Computed values

- amorphous InGaO_x (In/Ga = 3/1), O atom (bonded to 2 In and 1 Ga at 1.86 to 2.18 Å), defect-free, quenched sample 8: LAK on r2SCAN geometries (remark: such values missed their lab check; a learned potential made the glass) nuclear quadrupole coupling constant C_Q of ¹⁷O 3.68 MHz
- amorphous InGaZnO4 (cooled at 3 K/ps), O atom (bonded to 1 In, 1 Ga and 1 Zn; 3.99 Å from the defect) at an O vacancy with one H 2.1 Å away (charge -1; as H on metal; the missing O was bonded to 2 In, 1 Ga and 1 Zn; the metals nearest to the vacant site are In at 1.3 Å, In at 2.1 Å, Ga at 2.3 Å, Zn at 2.7 Å and Ga at 3.4 Å): HSE06 on r2SCAN geometries (remark: such values missed their lab check; a learned potential made the glass; metals trap two of the electrons, and in HSE06 such forms are almost never as stable as charge +1) nuclear quadrupole coupling constant C_Q of ¹⁷O 3.76 MHz
- non-crystalline Ga₂O₃, O atom (bonded to 3 Ga; 2.74 Å from the defect) at an O vacancy holding one H (charge -1; as H on metal; the missing O was bonded to 3 Ga; nearest metals Ga at 2.0 Å, Ga at 2.0 Å, Ga at 2.6 Å, Ga at 2.7 Å and Ga at 3.0 Å): r2SCAN (remark: such values missed their lab check; a learned potential made the glass; metals trap two of the electrons) nuclear quadrupole coupling constant C_Q of ¹⁷O 5.46 MHz, EFG asymmetry parameter η 0.38
- amorphous In-Ga-Zn-O (In:Ga:Zn = 2:1:1), O atom (bonded to 1 In, 1 Ga and 1 Zn; 2.27 Å from the defect) at an O vacancy with one H 2.2 Å away (charge -1; as H on metal; the missing O was bonded to 1 In and 2 Ga; the metals nearest to the vacant site are Ga at 1.0 Å, Ga at 1.8 Å, In at 2.7 Å, In at 3.0 Å and Zn at 3.4 Å): HSE06 on r2SCAN geometries (remark: such values missed their lab check; a learned potential made the glass; metals trap two of the electrons, and in HSE06 such forms are almost never as stable as charge +1) nuclear quadrupole coupling constant C_Q of ¹⁷O 2.00 MHz
- amorphous InGaO_x (In/Ga = 1/1), O atom (bonded to 1 In and 2 Ga; 2.67 Å from the defect) at interstitial H (charge -1; as H on metal; nearest metals In at 1.8 Å, Ga at 2.9 Å, Ga at 3.0 Å, Ga at 3.2 Å and Ga at 3.3 Å): r2SCAN (remark: such values missed their lab check; a learned potential made the glass; usually not the lowest form at this charge) nuclear quadrupole coupling constant C_Q of ¹⁷O 6.63 MHz, EFG asymmetry parameter η 0.48
- amorphous In-Ga-Zn-O (In:Ga:Zn = 4:1:1), O atom (bonded to 5 In at 2.19 to 2.46 Å), defect-free, quenched sample 6: LAK on r2SCAN geometries (remark: such values missed their lab check; a learned potential made the glass) nuclear quadrupole coupling constant C_Q of ¹⁷O 1.17 MHz
- amorphous InZnO_x (In/Zn = 1/2), O atom (bonded to 2 In and 2 Zn; 3.31 Å from the defect) at interstitial H (charge -1; as a hydroxyl; nearest metals Zn at 2.3 Å, In at 2.4 Å, Zn at 2.5 Å, Zn at 2.6 Å and In at 3.1 Å): LAK on r2SCAN geometries (remark: such values missed their lab check; a learned potential made the glass; it may ionize in a larger cell; metals trap two of the electrons, and in HSE06 such forms are almost never as stable as charge +1; includes a lasting rearrangement of the glass) nuclear quadrupole coupling constant C_Q of ¹⁷O 2.48 MHz
- amorphous In-Ga-Zn-O (In:Ga:Zn = 1:1:2), O atom (bonded to 1 In and 2 Zn; 3.04 Å from the defect) at interstitial H (charge +1; as a hydroxyl; nearest metals Ga at 2.5 Å, In at 2.6 Å, In at 2.7 Å, Ga at 2.9 Å and Zn at 3.0 Å): HSE06 on r2SCAN geometries (remark: such values missed their lab check; a learned potential made the glass) nuclear quadrupole coupling constant C_Q of ¹⁷O 5.30 MHz